With r2SCAN, we obtain for the (100) surface of Nb2Co2In (space group P4/mbm) (3.5 Å film) a density of states within about 0.2 eV of the Fermi level of 0.853 states/eV per atom, a spin polarisation near the Fermi level of 44.17 % and a largest spin moment on one atom of 1.700 μB. With LDA, we obtain for the (010) facet of AlCuNi (space group Cmcm) (slab thickness = 17.6 Å) a density of states within about 0.2 eV of the Fermi level of 0.422 states/eV per atom. Calculations on the (10-10) surface of ScPdP (space group P-62m) (17.0 Å film) with PBEsol yield a density of states within about 0.2 eV of the Fermi level of 0.439 states/eV per atom. Calculations on Al2NiTi (space group Cmcm) with LDA yield a density of states within about 0.2 eV of the Fermi level of 0.597 states/eV per atom. With optB86b-vdW, we obtain for a (001) film of LaIrGe2 (about 9 Å thick) a density of states within about 0.2 eV of the Fermi level of 0.616 states/eV per atom. With HSEsol, we obtain for the (001) surface of Ti5NbAl6 (space group Immm) (17.8 Å film) a density of states within about 0.2 eV of the Fermi level of 0.499 states/eV per atom. With LDA, we obtain for the (110) facet of AlZnCuNi (space group F-43m) (slab thickness = 6.1 Å) a density of states within about 0.2 eV of the Fermi level of 0.418 states/eV per atom. With PBEsol, we obtain for PtNi3 (space group R-3m) a density of states within about 0.2 eV of the Fermi level of 1.586 states/eV per atom, a mean Fermi velocity of 2.696 10⁵ m/s, a spin polarisation near the Fermi level of -76.73 % and a largest spin moment on one atom of 0.737 μB. Calculations on the (110) facet of Cu6Ag (space group Immm) (slab thickness = 10.5 Å) with SG4 yield a density of states within about 0.2 eV of the Fermi level of 0.332 states/eV per atom. With HSE06, we obtain for a thin (100)-oriented layer of Zn8Ir (parent-cubic {110} orientation, with a thickness of about 8 Å) a density of states within about 0.2 eV of the Fermi level of 0.260 states/eV per atom. With HSE06, we obtain for the (10-10) surface of LaScNiP2 (space group P63mc) (13.8 Å film) a density of states within about 0.2 eV of the Fermi level of 0.234 states/eV per atom. Calculations on the (110) facet of Pd2B (space group Pnnm) (slab thickness = 13.8 Å) with r2SCAN yield a density of states within about 0.2 eV of the Fermi level of 0.281 states/eV per atom. Calculations on the (10-10) facet of Zn3Cu2AuHf3 (space group P-62m) (slab thickness = 12.0 Å) with r2SCAN+SOC yield a density of states within about 0.2 eV of the Fermi level of 0.764 states/eV per atom. Calculations on the (10-10) facet of Pt2RhMg3 (space group P-3m1) (slab thickness = 7.6 Å) with HSE06 yield a density of states within about 0.2 eV of the Fermi level of 0.286 states/eV per atom. With r2SCAN, we obtain for WCrN2 (space group R3m) (remark: not the ground state) a density of states within about 0.2 eV of the Fermi level of 0.432 states/eV per atom, a mean Fermi velocity of 3.653 10⁵ m/s, a spin polarisation near the Fermi level of -13.62 % and a largest spin moment on one atom of 2.601 μB. Calculations on Pt2GdGe2 (space group P4/nmm) with MS-B86bl yield a density of states within about 0.2 eV of the Fermi level of 0.508 states/eV per atom, a spin polarisation near the Fermi level of -7.98 % and a largest spin moment on one atom of 6.886 μB.